DFT results

1. the aqueous cleavage of the Si-N bond of Si(NH2)2-NH in the ring Si(NH2)2NH(SiH2NH)2 (a cluster model of silicon nitride) by OH⁻, 3 further explicit waters, etchant at 1 mol/L, associative path: r2SCAN-D4/SMD//B3LYP-D4 (remark: this method missed its lab check) Gibbs energy of the fourth transition state relative to the separated reactants (Si-N breaks and 2 H transfers, 25 °C) 54.5 kJ/mol, Gibbs energy of the product complex relative to the separated reactants (25 °C) -35.6 kJ/mol
2. vacancy-compensated Y-doped ZrO2 (monoclinic, P21/c) with 6.25% Y on cation sites and 1.56% vacancies on O sites, lattice-matched to the polar phase's (001) plane under +3% biaxial strain, own minimum-energy orientation, cation disorder from a single Zr30Y2O63 SQS: r2SCAN+rVV10 mean Bader charge of Y 2.25 e, mean Bader charge of Zr 2.68 e, mean Bader charge of O -1.35 e